DFT results

With HSE06 + SOC, we obtain for electron carriers in post-perovskite GeMgO<sub>3</sub> a thermopower at 600 K for a doping level of 1e+18 cm⁻³ of -434 μV/K, a thermopower at 600 K for a doping level of 1e+19 cm⁻³ of -241 μV/K and a thermopower at 600 K for a doping level of 1e+20 cm⁻³ of -86 μV/K.
With r2SCAN+rVV10, we obtain for NbSe<sub>3</sub> (#11) (absolute temperature 600 K) a frequency at which the normalised accumulated lattice thermal conductivity reaches 50% of 38 cm⁻¹ and a frequency at which the normalised accumulated lattice thermal conductivity reaches 90% of 139 cm⁻¹.
Calculations on the Se 3d5/2 XPS peak of monoclinic As<sub>2</sub>Se<sub>3</sub> with HSE yield a binding energy relative to the valence band maximum of 52.83 eV.
With r²SCAN, we obtain for CuLaO<sub>3</sub> (#40) (remark: signs depend on the cell's orientation) a linear electro-optic coefficient r<sub>51</sub> of 8.00 pm/V, a linear electro-optic coefficient r<sub>33</sub> of 5.19 pm/V, a linear electro-optic coefficient r<sub>13</sub> of 3.58 pm/V, a linear electro-optic coefficient r<sub>42</sub> of 2.17 pm/V and a linear electro-optic coefficient r<sub>23</sub> of 0.93 pm/V.
With HSE06 + SOC, we obtain for electrons in SrZnCl4 (I41/a) a highest power factor normalised by the relaxation time at 300 K of 11 ×10¹⁰ W/(m K² s), a highest power factor normalised by the relaxation time at 600 K of 28 ×10¹⁰ W/(m K² s) and a highest power factor normalised by the relaxation time at 900 K of 38 ×10¹⁰ W/(m K² s).
Calculations on BaCd<sub>2</sub>P<sub>2</sub> (#164) (absolute temperature 300 K) with r2SCAN+rVV10 yield a median mean free path Λ of thermal energy carriers of 51 nm, a κ-weighted median phonon speed of 2.1 km/s and a thermal-conductivity-weighted median phonon lifetime of 22 ps.
Calculations on ordered Ba<sub>0.8</sub>Ca<sub>0.2</sub>Se (#166) (absolute temperature 300 K) with r2SCAN+rVV10 yield a size of cubic forces relative to harmonic forces in per cent for classical thermal motion of 20, a percentage contribution of four-phonon processes to the scattering of heat-carrying phonons of 11 and a wave-like tunneling share of κ<sub>L</sub> in percent of 4.
With r2SCAN+rVV10, we obtain for Al5Sb3Te3 (Pmm2) (at 300 K) a κ<sub>L</sub> ∥ a (within one 100 nm grain) of 7.6 W/m·K, a phonon thermal conductivity in the b direction inside one 100 nm grain of 2.9 W/m·K and an intragranular κ<sub>lat</sub> along the c axis (grain size 100 nm) of 3.7 W/m·K.
With r²SCAN, we obtain for La<sub>6</sub>O<sub>12</sub>U (#148) a square root of the per-axis mean-square displacement (MSD) of La at 298 K of 0.070 Å, a square root of the per-axis mean-square displacement (MSD) of U at 298 K of 0.058 Å and a square root of the per-axis mean-square displacement (MSD) of O at 298 K of 0.089 Å.
With r2SCAN + SOC, we obtain for electron carriers in BaN<sub>3</sub>W (#12) (remark: The undoped crystal's own electrons and holes change the coefficient by 10 μV/K or more up to 10¹⁸ per cm³ at 900 K, and the second set's often at heavier doping and lower temperature too. Those values hang on the gap, and on giving electrons and holes the same relaxation time. r2SCAN usually makes a gap too narrow. HSE06 gives these bands a gap of 2.02 eV) a highest power factor normalised by the relaxation time at 300 K of 11 ×10¹⁰ W/(m K² s), a highest power factor normalised by the relaxation time at 600 K of 17 ×10¹⁰ W/(m K² s) and a highest power factor normalised by the relaxation time at 900 K of 22 ×10¹⁰ W/(m K² s).
With r²SCAN, we obtain for Cu<sub>2</sub>O<sub>4</sub>Zn (#141) an ε<sub>s</sub> of 11.0.
Calculations on orthorhombic LaO<sub>3</sub>Yb (#62) (absolute temperature 300 K) with r²SCAN yield a wavenumber below which modes carry 50% of the heat in a polycrystal with 100 nm grains of 56 cm⁻¹ and a wavenumber below which modes carry 90% of the heat in a polycrystal with 100 nm grains of 237 cm⁻¹.